First-principles data

| formula | case | functional | remark | diagonal component of the surface stress tensor along the 5.06 Å cell edge (tension positive) [N/m] | surface stress perpendicular to the 5.06 Å cell edge (tensile positive) [N/m] | magnitude of the surface shear stress along the 5.06 Å cell edge [N/m] |
|---|---|---|---|---|---|---|
| slab model of the orthorhombic Pca21 ZrO2 (001) surface (free-standing, 8 cation layers) | polarization along c, 1 OH⁻ adsorbed on the positive surface and 1 H⁺ on the negative surface per 27 Å² cell | r²SCAN+rVV10 | not checked against measurements | 2.21 | -0.18 | 2.35 |